Simulation summary

Compound; Symmetry; Method; Result
pyrochlore Sc2Si2O7; Fd-3m; r2SCAN; "hole polaron level above the VBM 1.68 eV; hole self-trapping energy 0.56 eV"
Li2CdGeO4; Pmn21; r2SCAN; "hole polaron level above the VBM 2.15 eV; hole self-trapping energy 0.66 eV"
Sc2Zr5O13; R3, rhombohedral; r2SCAN; "hole polaron level above the VBM 1.84 eV; hole self-trapping energy 0.66 eV; depth of the self-trapped hole level on O 1.84 eV"
Mg2Zn3SeS4; I-4m2, tetragonal; r2SCAN+rVV10; "hole polaron level above the VBM 0.82 eV; hole self-trapping energy 0.05 eV"
Ruddlesden-Popper Ba2ZrO4; I4/mmm, tetragonal; r2SCAN; "hole polaron level above the VBM 1.52 eV; hole self-trapping energy 0.50 eV; depth of the self-trapped hole level on O 1.52 eV"
TiGeO4; Cmmm, orthorhombic; r2SCAN+rVV10; "hole polaron level above the VBM 0.81 eV; hole self-trapping energy 0.05 eV"
Tl3(CO3)F; P63/m; r2SCAN+rVV10; "hole polaron level above the VBM 2.05 eV; hole self-trapping energy 0.79 eV"
Mg3ZnO4; Pm-3m, cubic; r2SCAN; "hole polaron level above the VBM 1.09 eV; hole self-trapping energy 0.10 eV"
HfF4; C2/c; r2SCAN; "hole polaron level above the VBM 4.37 eV; hole self-trapping energy 1.733 eV"
Li2CdSnS4; Pmn21, orthorhombic; r2SCAN; "hole polaron level above the VBM 0.77 eV; hole self-trapping energy 0.114 eV"
Na2Se2O7; P-1, triclinic; r2SCAN+rVV10; "hole polaron level above the VBM 3.32 eV; hole self-trapping energy 0.936 eV"
In2TeS2; I41md, tetragonal; r2SCAN+rVV10; "hole polaron level above the VBM 0.40 eV; hole self-trapping energy 0.14 eV"
BaHfF6; Cmme; r2SCAN; "hole polaron level above the VBM 5.19 eV; hole self-trapping energy 2.172 eV"
Ba5Al6O14; Cmc21, orthorhombic; r2SCAN; "hole polaron level above the VBM 1.98 eV; hole self-trapping energy 0.83 eV; depth of the self-trapped hole level on O 1.98 eV"
KYP2O7; Cmcm, orthorhombic; r2SCAN; "hole polaron level above the VBM 2.70 eV; hole self-trapping energy 1.099 eV"
Mg3Al14O24; Cm, monoclinic; r2SCAN; "hole polaron level above the VBM 2.59 eV; hole self-trapping energy 1.217 eV"
MgAsS3; C2/m, monoclinic; r2SCAN+rVV10; "hole polaron level above the VBM 0.52 eV; hole self-trapping energy 0.16 eV"
MoSb2O6; P-1, triclinic; r2SCAN; "hole polaron level above the VBM 1.21 eV; hole self-trapping energy 0.39 eV"
GePN3; P21; r2SCAN; "hole polaron level above the VBM 1.26 eV; hole self-trapping energy 0.39 eV"
Ca4CdO5; I4/m, tetragonal; r2SCAN; "hole polaron level above the VBM 0.92 eV; hole self-trapping energy 0.327 eV"
Sc2O3; R-3c, rhombohedral; r2SCAN; "hole polaron level above the VBM 1.59 eV; hole self-trapping energy 0.533 eV"
CaLaGa3OS6; P21, monoclinic; r2SCAN; "hole polaron level above the VBM 1.66 eV; hole self-trapping energy 0.546 eV"
Rb3SmF6; P21/c, monoclinic; r2SCAN; "hole polaron level above the VBM 5.17 eV; hole self-trapping energy 2.09 eV; hole polaron migration barrier 0.137 eV"
Tl2(SeO3)3; P21/c, monoclinic; r2SCAN+rVV10; "hole polaron level above the VBM 1.94 eV; hole self-trapping energy 0.54 eV; depth of the self-trapped hole level on O 1.94 eV"
Li2HfO3; Cmmm, orthorhombic; r2SCAN; "hole polaron level above the VBM 2.01 eV; hole self-trapping energy 0.62 eV; depth of the self-trapped hole level on O 2.01 eV"
RbScHBP2O9; P-1; r2SCAN; "hole polaron level above the VBM 3.33 eV; hole self-trapping energy 0.848 eV"
InAsS4; I-4, tetragonal; r2SCAN+rVV10; "hole polaron level above the VBM 0.52 eV; hole self-trapping energy 0.03 eV"
InNb3O9; P21, monoclinic; r2SCAN; "hole polaron level above the VBM 1.85 eV; hole self-trapping energy 0.692 eV"
Rb2LaIO6; R-3m, rhombohedral; r2SCAN; "hole polaron level above the VBM 2.15 eV; hole self-trapping energy 0.73 eV"
Ba2Y2O5; Pbam, orthorhombic; r2SCAN; "hole polaron level above the VBM 1.64 eV; hole self-trapping energy 0.66 eV"
Na4Ge2Si3O12; R-3c, rhombohedral; r2SCAN; "hole polaron level above the VBM 1.95 eV; hole self-trapping energy 0.59 eV"
Zn3Mo2O9; P21/m, monoclinic; r2SCAN; "hole polaron level above the VBM 0.92 eV; hole self-trapping energy 0.363 eV"